Simulation summary

Co2BiTe (space group P-6m2)
functional: PBE with spin-orbit coupling in second variation
orbital moment of the most magnetic atom in PBE: 0.102 μB

KBiFe2O5 (space group P4/mmm)
functional: PBE with spin-orbit coupling in second variation
orbital moment of the most magnetic atom in PBE: 0.024 μB